Calculated properties

Ta2NbPt3 (Pmma), (100) surface by DFT-r2SCAN → adsorption energy of whole H2O in r2SCAN -0.91 eV
Rh4SnSb (Pmc21), (102) surface by DFT-r2SCAN → adsorption energy of whole H2O in r2SCAN -0.55 eV
BiIn2Te3 (001) surface (#71) by DFT-r2SCAN → adsorption energy of whole H2O in r2SCAN -0.38 eV
Pd4S (112) surface (#114) by DFT-r2SCAN → adsorption energy of whole H2O in r2SCAN -0.50 eV
FeCoB (131) surface (#69) by DFT-r2SCAN → adsorption energy of whole H2O in r2SCAN -0.64 eV
Bi2O2Te (I4/mmm), (112) surface by DFT-r2SCAN → adsorption energy of whole H2O in r2SCAN -0.50 eV
Zr4Pt2N (111) surface (#227) by DFT-r2SCAN → adsorption energy of whole H2O in r2SCAN -1.18 eV
Rh5Ge3 (041) surface (#55) by DFT-r2SCAN → adsorption energy of whole H2O in r2SCAN -0.62 eV
hexagonal VSi2 (11-21) surface by DFT-r2SCAN → adsorption energy of whole H2O in r2SCAN -0.90 eV
LuNi5 (10-10) surface (#191) by DFT-r2SCAN → adsorption energy of whole H2O in r2SCAN -0.89 eV
LaRu2Al2B (001) surface (#123) by DFT-r2SCAN → adsorption energy of whole H2O in r2SCAN -0.74 eV
stannite Cu2CdGeSe4 (I-42m), (001) surface by DFT-r2SCAN → adsorption energy of whole H2O in r2SCAN -0.38 eV